Simulation summary

Crystal	Space group	System	Theory	Remark	Result
pristine Cu(111)	-	Ge atom (bonded to 2 Cl, and to 3 Cu of the surface) of intact adsorbed GeCl2, surface coverage 1.14 nm⁻²	RPBE ΔSCF on r2SCAN+rVV10 geometries	not checked against measurements; a 3p hole stands in for the 3d one; at best metastable, as a reacted form is lower	XPS chemical shift of Ge 3d5/2 vs. Ge bonded to 2 Cl in GeCl2(g) (adsorbate-free surface work function added) -3.94 eV
gas-phase ion-pair formation e⁻ + Mo(MeCp)(CO) → Mo(CO)⁺ + MeCp⁻ + e⁻	-	-	CCSD(T)//ωB97X-D3(BJ)	not checked against measurements; some of this molecule's thresholds have a large triples correction; a ground state's spin is unsure	thermodynamic threshold (T = 0 K) 8.95 eV
gaseous Co(CH3NC(CH2)NCH3)(Me-amd)	-	Me-amd: N,N'-dimethylacetamidinate	PW6B95-D3(BJ)//ωB97X-D3(BJ)	the singlet is spin-contaminated, so the true gap may be twice this; a ground state's spin is unsure	energy of the singlet relative to the quintet 11.4 kJ/mol
single ruthenium adatom on two pseudomorphic layers of Mo on Ru(0001)	-	-	transition-state theory on PBEsol	not checked against measurements; the search for paths was incomplete; a lower route may have been missed; the adatom is partly embedded, or the surface buckles under it; the added element's arrangement is assumed; the prefactor is assumed, and may be tenfold off	single-path hopping rate in the second most favorable direction at 25 °C 4.4e+06 s⁻¹; single-path hopping rate in the second most favorable direction at 100 °C 9.4e+07 s⁻¹; single-path hopping rate in the second most favorable direction at 250 °C 3.4e+09 s⁻¹; single-path hopping rate in the second most favorable direction at 400 °C 2.6e+10 s⁻¹
N2 O1 Si2	#36	sinoite structure (c < b < a), shear system (001)[110], all other stresses zero	PBEsol	the same calculation in r2SCAN missed its lab check; the crystal gives way abruptly	ideal shear strength τ_max (first peak of true stress vs. strain) 16.6 GPa
gas-phase dissociative electron attachment e⁻ + Hf(NHMe)(NMe2)3 → Hf(NHMe)(NMe2)2 + NMe2⁻	-	-	B2GP-PLYP-D3(BJ)//ωB97X-D3(BJ)	not checked against measurements	thermodynamic threshold (T = 0 K) 3.69 eV
Rh2 Si1	#62	Co2Si prototype, b < a < c setting, [001] tensile loading, other stresses relaxed to zero	PBEsol	the same calculation in r2SCAN missed its lab check	tensile σ_ideal (first true-stress peak) 13.4 GPa
hydroxylated α-Al2O3(0001) (15.3 bridging OH/nm²)	-	band of the rock of CH2 bonded to two C (the lower in wavenumber of 2 such; one mode per cell) at the reacting site after the step Ru(chd)(CO)3 → Ru(chd)(CO)2* + CO (chd = 1,3-cyclohexadiene), cell area 1.4 nm²	PBEsol	not checked against measurements; the product may have lower forms	IR band intensity per simulation cell (electric field along the surface normal) 0.3 km/mol